* cubic barium difluoride, started as fluorite: r²SCAN wavenumber of the lowest-lying optical phonon at the Brillouin zone centre (negative if imaginary) 184.9 cm-1, lattice thermal conductivity at room temperature, averaged over x, y and z 7.757 W/m-K, directionally averaged lattice thermal conductivity at room temperature without isotope scattering 7.778 W/m-K [lab value: thermal conductivity = 11.7 W/(m K)]
* tetragonal iron disilicide, -2% uniaxial strain along [001]: vdW-DF3-opt1 wavenumber of the lowest-lying optical phonon at the Brillouin zone centre (negative if imaginary) 225.6 cm-1
* BaBi in P-6m2, hexagonal: PET-OMAD-S (machine-learned potential) wavenumber of the lowest-lying optical phonon at the Brillouin zone centre (negative if imaginary) 52.86 cm-1
* TiZrTaSe6 in P3m1, trigonal: r2SCAN+rVV10 wavenumber of the lowest-lying optical phonon at the Brillouin zone centre (negative if imaginary) 21.50 cm-1